Simulation summary

CoCu4Si2S7 (C2, monoclinic) by DFT (PBEsol) (remark: not the ground state) → isotropic shear modulus μ (Hill approximation) 38.82 GPa, E_VRH 102.6 GPa, highest spin moment of any atom 1.948 μB, Voigt-Reuss-Hill Poisson ratio ν_VRH 0.321, longitudinal sound velocity vl (polycrystalline) 5.954 km/s, transverse wave speed cT in a polycrystalline solid 3.057 km/s
V12Co3Pd (Fm-3) by MACE-MPA-0 (machine-learned potential) → isotropic shear modulus μ (Hill approximation) 68.02 GPa, E_VRH 178.7 GPa, largest normal-mode wavenumber at the simulation cell's Brillouin-zone center 177.4 1/cm, energy relative to the composition-weighted average of V3Co and V3Pd in their Pm-3n forms -0.961 meV atom⁻¹, Voigt-Reuss-Hill Poisson ratio ν_VRH 0.314, longitudinal sound velocity vl (polycrystalline) 5.856 km/s
Ni6AuAg3In2 (P3m1) by PET-OMat-S (machine-learned potential) → isotropic shear modulus μ (Hill approximation) 32.63 GPa, E_VRH 88.99 GPa, C11 147.9 GPa, C12 81.00 GPa, C13 85.93 GPa, C33 185.1 GPa
BiZnBa2Sb (Cmc21, orthorhombic) by PET-OMat-S (machine-learned potential) → isotropic shear modulus μ (Hill approximation) 14.61 GPa, E_VRH 37.46 GPa, largest normal-mode wavenumber at the simulation cell's Brillouin-zone center 132.9 1/cm, energy relative to the composition-weighted average of Ba2ZnBi2 and Ba2ZnSb2 in their Cmc21 forms -1.439 meV atom⁻¹, Voigt-Reuss-Hill Poisson ratio ν_VRH 0.282, longitudinal sound velocity vl (polycrystalline) 2.881 km/s
ZnTlCl3 (C2/m, monoclinic) by PET-MAD-S 1.6 (machine-learned potential) → isotropic shear modulus μ (Hill approximation) 6.28 GPa, E_VRH 16.51 GPa, Voigt-Reuss-Hill Poisson ratio ν_VRH 0.315, longitudinal sound velocity vl (polycrystalline) 2.285 km/s, transverse wave speed cT in a polycrystalline solid 1.187 km/s, Debye temperature ΘD from the average sound velocity 130.2 K
Ta3Se12I (P4/mnc) by PET-OMat-S (machine-learned potential) → isotropic shear modulus μ (Hill approximation) 6.17 GPa, E_VRH 16.09 GPa, C11 15.57 GPa, C12 8.32 GPa, C13 3.86 GPa, C33 81.81 GPa
Ti4Pd3Ni (Cm, monoclinic) by MACE-MPA-0 (machine-learned potential) (remark: doubtful) → isotropic shear modulus μ (Hill approximation) 32.01 GPa, E_VRH 89.35 GPa, largest normal-mode wavenumber at the simulation cell's Brillouin-zone center 247.1 1/cm, Voigt-Reuss-Hill Poisson ratio ν_VRH 0.395, longitudinal sound velocity vl (polycrystalline) 4.861 km/s, transverse wave speed cT in a polycrystalline solid 2.022 km/s
Ni7Al (I4/mmm) by EAM (force field) → isotropic shear modulus μ (Hill approximation) 73.65 GPa, E_VRH 194.0 GPa, C11 224.2 GPa, C12 157.7 GPa, C13 154.7 GPa, C33 212.2 GPa